compound	symmetry	system	functional	remark	result
m-HfO2	-	substitutional Ti impurity at the Hf site adjacent to a substitutional S impurity at the O site, charge +1, spin 1/2, on the O site with 3 Hf at a mean 2.08 Å, about C1 symmetry, nucleus: O with 4 Hf at 2.15 to 2.26 Å, 2.89 Å from the atom with the most spin	PBEsol on HSE06 geometries	this charge is never the stable one	a_iso(¹⁷O) -9.60 MHz; electron–nuclear dipolar coupling constant T for ¹⁷O (A∥ = A_iso + 2T) -6.63 MHz; ¹⁷O quadrupolar coupling constant CQ -0.57 MHz; integrated spin magnetization in the atom's Voronoi volume 0.045 electrons
non-crystalline In–Ga–Zn oxide with [In]:[Ga]:[Zn] = 3:2:1	-	O atom (bonded to 4 In at 2.16 to 2.25 Å), undefected host, quenched structure no. 4	r2SCAN	such values missed their lab check; a learned potential made the glass	nuclear quadrupole coupling constant C_Q of ¹⁷O 3.16 MHz; quadrupolar asymmetry 0.63
non-crystalline In–Ga–Zn oxide with [In]:[Ga]:[Zn] = 5:1:3	-	Ga atom (bonded to 4 O; to 5 O without the defect; 3.77 Å from the defect) at two interstitial H from a split H2 (charge 0; as one H on metal and a hydroxyl; the metals nearest to either H are Zn at 1.7 Å, Zn at 2.0 Å, In at 2.5 Å, In at 2.6 Å and In at 2.6 Å)	r2SCAN	such values missed their lab check; a learned potential made the glass	⁷¹Ga quadrupolar coupling constant C_Q -22.4 MHz; quadrupolar asymmetry 0.70
reaction Mo(N(CH3)2)4* + O* → Mo(CH3NCH2)(N(CH3)2)3* + OH* on Mo(321) precovered with 10.8 O per nm²	-	simulation cell of 1.67 nm² in the surface plane	optB88-vdW//rev-vdW-DF2	the same calculation in rev-vdW-DF2 missed its lab check on clean surfaces' barriers; the layer rearranges into a higher form than its reference, and a lower one may exist; the clean surface's cell may differ in width	transition-state destabilization relative to the clean surface, both energies referenced to the gas (positive = less stable) 1.66 eV
O-covered Ir(111) (0.25 ML, fcc sites, 2×2)	-	surface O atom (bonded to H, and to Si of the adsorbate; 2.0 Å above the adsorbate-free surface's top heavy atom) beside reacted SiH3(NEt2) (split into C4H11NSi (on Ir and O), OH (with O from the slab, with no bond to the surface) and H (on Ir)), areal coverage of 0.98 per square nanometer	r2SCAN ΔSCF on r2SCAN+rVV10 geometries	its lab check passed, but had no case like this; other products may be lower	O 1s binding energy (referenced to the Fermi level, calibrated to one measured line) 531.31 eV
the gas-phase oxidative addition IrCl(CO)3 + CH3OH → IrH(CH3O)Cl(CO)3	-	-	transition-state theory with Eckart tunneling on CCSD(T)//ωB97X-D3(BJ)	the same calculation in ωB97M-V missed its lab check on rates; may be far slower at low pressure; its basis overbinds saddles with such heavy atoms, so the barrier is probably too low	log10(k∞/cm³ molecule⁻¹ s⁻¹) at 100 °C -36.4; log10(k∞/cm³ molecule⁻¹ s⁻¹) at 200 °C -31.8; log10(k∞/cm³ molecule⁻¹ s⁻¹) at 300 °C -28.7; log10(k∞/cm³ molecule⁻¹ s⁻¹) at 400 °C -26.4
CdTe	F-43m	(100) biaxial tension, equal in-plane strains, zero out-of-plane normal stress	PBEsol	-	mean in-plane true stress σ∥ (biaxial ε = 0.8%) 0.32 GPa; mean in-plane true stress σ∥ (biaxial ε = 2%) 0.77 GPa; mean in-plane true stress σ∥ (biaxial ε = 4%) 1.45 GPa; mean in-plane true stress σ∥ (biaxial ε = 6%) 2.05 GPa; mean in-plane true stress σ∥ (biaxial ε = 8%) 2.58 GPa; mean in-plane true stress σ∥ (biaxial ε = 10%) 3.05 GPa
AlAs	F-43m	V_Al at the Al core of the 30° Shockley partial dislocation, Burgers vector 1/6⟨112⟩, line along ⟨110⟩, glide plane (111), core structure: glide set, with its core atoms paired along the line, one defect per 16.1 Å of line	dielectric-dependent r2SCAN hybrid on r2SCAN geometries	the same calculation in r2SCAN missed its lab check in Si; the core shifts or is rebuilt, so it depends on the defects' spacing; includes the potential of a charged line, which depends on the cell	segregation energy from the bulk (charge state -2) to the dislocation core (charge state +1), Fermi level at mid-gap, sign chosen so that positive means attraction 2.85 eV
a-In-Zn-O (cation ratio In:Zn = 5:1)	-	O atom (bonded to 4 In at 2.07 to 2.36 Å) (the higher in coupling of 2 such), undefected host, quenched structure no. 3	r2SCAN	such values missed their lab check; a learned potential made the glass; the sign means little, as η is near 1	nuclear quadrupole coupling constant C_Q of ¹⁷O 2.30 MHz; quadrupolar asymmetry 0.91
ZnS	F-43m	S-site Cl in the core of the 30° S-core Shockley partial, Burgers vector 1/6⟨112⟩, line along ⟨110⟩, glide plane (111), core structure: glide set, unreconstructed, one defect per 15.2 Å of line	dielectric-dependent r2SCAN hybrid on r2SCAN geometries	the same calculation in r2SCAN missed its lab check in Si; includes the potential of a charged line, which depends on the cell	binding energy to the dislocation in charge state +1 (positive = attractive) 1.46 eV
a 6-atom Fe cluster on TiN(111), with a full layer of O in the places of the next N	-	lowest form found, unreacted with the surface	r2SCAN+rVV10	this method missed its lab check; an idealized termination	energy released per atom when isolated adatoms aggregate into the cluster (positive if exothermic) 0.36 eV; formation energy per atom relative to the bulk metal 1.61 eV; average energy per atom needed to remove all atoms of the cluster from the surface to vacuum as free atoms 3.28 eV; dissociation energy into adsorbed 4-atom and 2-atom clusters 1.89 eV
non-crystalline In–Ga–Zn oxide with [In]:[Ga]:[Zn] = 5:1:6	-	Zn atom (bonded to 4 O; 3.66 Å from the defect) at an O vacancy with one H 2.5 Å away (charge -1; as H on metal; the missing O was bonded to 3 In; the metals nearest to the vacant site are In at 1.9 Å, In at 2.2 Å, In at 2.4 Å, In at 2.5 Å and Ga at 3.6 Å)	r2SCAN	such values missed their lab check; a learned potential made the glass; it may ionize in a larger cell; metals trap two of the electrons, and in HSE06 such forms are almost never as stable as charge +1; includes a lasting rearrangement of the glass	⁶⁷Zn NMR quadrupolar coupling parameter C_Q 14.5 MHz; quadrupolar asymmetry 0.86
Si(110) surface with all other sites capped by H	-	band of the bend of SiH bonded to Ge and two Si (2 modes per cell) beside the reacting site before the step BH3(g) → BH2* + H* (at two bonded surface atoms (bare Ge and bare Ge)), lateral cell size 1.3 nm²	r2SCAN+rVV10	-	harmonic wave number of the lowest-energy mode in the band 609 cm-1; position of the band's highest-lying mode in the harmonic approximation 639 cm-1
wurtzite AlN	P63mc	Ga on Al's site next to Zn on Al's site, charge 0, spin 1/2, about Cs symmetry, nucleus: Ga with 4 N at 1.94 to 1.95 Å, part of the defect, 4.9 Å from the atom with the most spin	r2SCAN on HSE06 geometries	-	nuclear quadrupole coupling constant (NQCC) of gallium-69 4.36 MHz; integrated spin magnetization in the atom's Voronoi volume 0.004 electrons
α-cristobalite SiO2(101) surface with 4.9 single silanol groups per nm²	-	band of the antisymmetric deformation of CH3 bonded to Mo (2 modes per cell) at the reacting site after the step O-MoCl4* + AlMe3 → O-MoMeCl3* + AlMe2Cl (earlier: MoCl5 binds at O-H and loses Cl as HCl), lateral cell size 1.6 nm²	PBEsol	not checked against measurements; the product may have lower forms	out-of-plane IR intensity per cell 3.6 km/mol
N_O point defect close to the interface of amorphous Al2O3 on amorphous InGaZnO4	-	site in the amorphous InGaZnO4 film, 2.7 Å off interface 2, bonds to 1 gallium, 2 indium and 1 zinc	HSE06	one site in one model	total spin magnetic moment (q = -1) 0.00 μB; length of the shortest bond formed by the N atom, with Ga, charge state -1 1.888 angstrom; q_IAO(N), charge state -1 -1.11 e